Within DFT (LDA), Mg$_3$ZnO$_4$ (I$\bar{4}$2m, #121) is found to have a mean atomic volume of 11.4 Å^3/atom. Within DFT-PBEsol, InGa$_5$As$_6$ (P31m, #157) is found to have a mean atomic volume of 23.5 Å^3/atom. Within DFT-r2SCAN, In$_2$GaAl$_2$As$_5$ (R3m, #160) (under an applied pressure of 1 GPa) (remark: without LO-TO splitting) is found to have a highest Γ-point phonon frequency of 381 cm-1. InGa$_2$N$_2$As (P3m1, #156) (under an applied pressure of 10 GPa) was studied in r2SCAN+D4, where its mean density of states in a window of roughly ±0.2 eV centred on E$_F$ equals 0.070 states/eV per atom. Within DFT-r2SCAN, WMoRhAl9 (P312) is found to have a basal-plane resistivity due to electron-phonon scattering at 300 K of 40.03 μΩ·cm, a c-axis electron-phonon resistivity at 300 K of 57.65 μΩ·cm, a dimensionless electron–phonon coupling λ$_{el}$-ph of 0.299 and an electron MFP at 300 K of 8.222 nm. Within DFT-r2SCAN, NiBi$_2$ (C2/m, #12) (under an applied pressure of 0.5 GPa) is found to have a longest Bi bond length in the first coordination shell of 2.914 Å and a dilatation ΔV/V of -1.152 %. Within DFT-r2SCAN, WZnAl2 (I4/mmm) is found to have a length of lattice vector a of 3.763 Å, a c of 8.238 Å, a density of 8.629 g/cm^3 and an average nearest-neighbor distance of 2.661 Å. Within PBE0, Cd$_3$Ga$_3$Sb$_3$SeS$_2$ (Cm, #8) is found to have a computed direct gap E$_g$,dir of 1.553 eV. MgHfSiO$_5$ (C2/c, #15) was studied in DFT-r2SCAN, where its density equals 5.057 g/cm^3, its average nearest-neighbor distance equals 1.748 Å, its length of lattice vector a equals 7.569 Å, its b-axis length equals 8.250 Å, its c equals 7.434 Å and its angle between the a and c axes of the conventional cell equals 118.4 °. Within r2SCANh, AgPbTeF (P4/nmm, #129) (under an applied pressure of 6 GPa) is found to have a computed direct gap E$_g$,dir of 2.383 eV. Within DFT-PBEsol, YMn2GeSi (I4mm) is found to have a formation enthalpy of -0.60 eV/atom. Pb$_3$GeSSe$_3$ (Cm, #8) (cell parameters taken from Pb$_3$SnSSe$_3$) was studied in DFT-HSE06, where its computed band-gap energy equals 1.09 eV. MgCdSnS$_3$ (P3m1, #156) was studied in DFT-PBEsol (remark: doubtful), where its mean high-frequency relative permittivity equals 11.14 and its isotropically averaged refractive index n(λ → ∞) equals 3.338. Within DFT-PBEsol, Y$_2$S$_3$ (yttrium sulfide) (C2/m, #12) is found to have an ω$_{max}$(Γ) of the simulation cell of 308.4 cm-1. Co$_4$Ni$_5$PtCu$_2$ (I4/mmm, #139) was studied in DFT-HSE06, where its mean atomic volume equals 12.0 Å^3/atom. Pb$_3$SeTe$_2$ (P$\bar{3}$m1, #164) was studied in DFT-PBEsol, where its mean atomic volume equals 31.7 Å^3/atom. Sc$_2$CH$_2$ (P$\bar{3}$m1, #164) (+0.5% biaxial strain parallel to (0001)) was studied in DFT-PBEsol, where its mean density of states in a window of roughly ±0.2 eV centred on E$_F$ equals 0.146 states/eV per atom, its strain energy per atom equals 0.481 meV/atom and its mean in-plane normal stress in the tension-positive convention equals 1.429 GPa. Within r2SCAN+D3(BJ)+SOC, Zn$_5$S$_2$Te$_3$ (Imm2, #44) is found to have a computed direct gap E$_g$,dir of 1.257 eV. MgCd$_4$O$_5$ (I$\bar{4}$, #82) (-2.25% [001] uniaxial strain, lateral dimensions fixed) was studied in DFT-HSE06, where its average nearest-neighbor distance equals 2.068 Å, its smallest first-neighbour distance of cadmium equals 2.176 Å and its longest Cd bond length in the first coordination shell equals 2.187 Å. Within MACE-MPA-0 (machine-learned potential), Ba2CdAl2O6 (C2/m) (remark: without LO-TO splitting) is found to have a highest Γ-point phonon frequency of 865 cm-1. Within LAK, BaMg$_4$La (F$\bar{4}$3m, #216) is found to have a formation enthalpy of -0.10 eV/atom. Within DFT-HSE06, MgCd3S2Se2 (R3m) is found to have a density of 4.569 g/cm^3, an average nearest-neighbor distance of 2.549 Å, a length of lattice vector a of 4.220 Å, a c of 41.26 Å and an average Mg-site bond length (first coordination sphere) of 2.446 Å. Within DFT-r2SCAN, Ga$_4$AlP$_4$Sb (Imm2, #44) is found to have a harmonic mean of the directional hole effective masses of 0.309 m₀. NaLiSe (P4/nmm, #129) was studied in PET-OMat-S+D3(BJ) (machine-learned potential) (remark: without LO-TO splitting), where its highest Γ-point phonon frequency equals 422 cm-1. Within SevenNet-0 (machine-learned potential), AgInS$_2$O$_8$ (C2/m, #12) is found to have a shear modulus (VRH average) of 15.44 GPa, an E$_{Hill}$ of 39.61 GPa, a ν (Hill average) of 0.283, a longitudinal acoustic velocity (polycrystalline average) of 3.588 km s⁻¹, a polycrystalline transverse sound velocity of 1.974 km s⁻¹ and a Θ$_D$ (elastic) of 268.7 K. Within DFT-r2SCAN, CdZn$_3$SeTe$_3$ (R3m, #160) (under an applied pressure of 2 GPa) is found to have a static relative permittivity of 10.0. Sc2SSeTe (P21/m) was studied in GW (G₀W₀@r2SCAN), where its computed direct gap E$_g$,dir equals 1.774 eV. Ca$_4$Ga$_6$O$_{13}$ (I$\bar{4}$3m, #217) was studied in DFT (LDA), where its average electron effective mass equals 0.41 m₀. Within DFT (LDA), Ba2AgSb (Fm-3m) is found to have a formation enthalpy of -0.75 eV/atom. NaLiTe (P4$_2$/mmc, #131) was studied in DFT-PBEsol, where its bulk modulus B$_0$ equals 24 GPa. Within DFT-HSE06, HfW$_2$VC$_4$ (I4/mmm, #139) (remark: doubtful: it includes the strain energy of another functional's geometry) is found to have a formation enthalpy of -0.23 eV/atom. Within GFN1-xTB (tight binding), B$_5$N$_3$PAs (Imm2, #44) ([001]–[100] shear strain: +0.75%) is found to have a strain energy per atom of 0.340 meV/atom and a τ$_{shear}$ of 1.732 GPa.